Calculations on the Al(CH3)I2* fragmentation step giving AlI2* + CH3* on a θ-CuAl2(001) slab terminated by Al with harmonic transition-state theory on r2SCAN+rVV10//rev-vdW-DF2 (remark: the same calculation in rev-vdW-DF2 missed its lab check on barriers) yield a log10(k_f/s⁻¹) at 200 °C of 6.2, a log10(k_f/s⁻¹) at 300 °C of 7.2, a log10(k_f/s⁻¹) at 400 °C of 8.0, a log10(k_rev/s⁻¹) at 300 °C, per site at unit coverages of 7.9 and a log10 γ at 300 °C, γ = reaction probability per gas-surface collision of 0.0.
Calculations on the surface reaction cyclo[C(CH2CH2)CHCHCHCH](ads) → cyclo[C(CHCH2)CHCHCHCH](ads) + H(ads) on Mo(110) with harmonic transition-state theory on r2SCAN+rVV10//rev-vdW-DF2 (remark: the same calculation in rev-vdW-DF2 missed its lab check on barriers) yield a log10(k_f/s⁻¹) at 200 °C of 13.0, a log10(k_f/s⁻¹) at 300 °C of 13.1, a log10(k_f/s⁻¹) at 400 °C of 13.1 and a log10(k_rev/s⁻¹) at 300 °C, per site at unit coverages of 3.4.
Calculations on the reaction CCHCH2CCCH2CH2CO* + O* → CCHCHCCCH2CH2CO* + OH* on Ru(0001) with harmonic transition-state theory on RPBE//rev-vdW-DF2 yield a log10 of the site-normalized forward rate constant in s⁻¹ at unit coverages, 200 °C of -1.3, a log10 of the site-normalized forward rate constant in s⁻¹ at unit coverages, 300 °C of 1.2, a log10 of the site-normalized forward rate constant in s⁻¹ at unit coverages, 400 °C of 3.1 and a log10(k_rev/s⁻¹) at 300 °C, per site at unit coverages of 5.0.
With harmonic transition-state theory on optB88-vdW//rev-vdW-DF2, we obtain for the splitting of surface-bound MoO2(NH2)Cl into surface-bound MoO2(NH)Cl and one hydrogen adatom on the (001) face of beta-Mo2N terminated by molybdenum and nitrogen (remark: the same calculation in rev-vdW-DF2 missed its lab check on barriers) a log10(k_f/s⁻¹) at 200 °C of -1.7, a log10(k_f/s⁻¹) at 300 °C of 0.9 and a log10(k_f/s⁻¹) at 400 °C of 2.8.